DFT results

At the HSE level, the (110) surface of BeGeN2 [I-42d] (ending in BeGeN2 over BeGeN2, from the bulk band edges) shows a CBM depth below vacuum of 2.56 eV.

At the HSE level, chalcopyrite-type BeSiP₂ (101) (outermost layer a half layer of P, subsurface Be, from the bulk band edges) shows a CBM depth below vacuum of 3.66 eV.

At the r2SCAN+rVV10 level, the (101) surface of Ag2GaAlTe4 [I-4] (ending in Ag over Te, Ag, Te and Al, from the bulk band edges) shows a CBM depth below vacuum of 3.99 eV.

According to HSE, Ba₄Mn₃O₁₀ (001) [No. 64] (outermost layer a half layer of O, subsurface BaMnO₂, Ba, 2 O, Mn, 2 O, Ba, BaMnO₂, 2 O and Mn, from the bulk band edges) has a CBM depth below vacuum of 2.89 eV.

At the HSE level, monoclinic CoC₂O₄·2H₂O (20-1) (outermost layer CoC₂O₄, subsurface 2 H, from the bulk band edges) shows a CBM depth below vacuum of 2.41 eV.

According to HSE, Na₂TiF₆ (11-20) [No. 150] (outermost layer 2 Na, subsurface 2 F, from the bulk band edges) has a CBM depth below vacuum of 2.81 eV.

At the HSE level, inverse perovskite Ba₃GeO (100) [No. 62] (outermost layer 2 Ba, subsurface Ge, from the bulk band edges) shows a CBM depth below vacuum of 1.06 eV.

At the HSE level, Rb₄CaBr₆ (01-12) [No. 167] (outermost layer a half layer of Rb, subsurface Br, from the bulk band edges) shows a CBM depth below vacuum of 0.16 eV.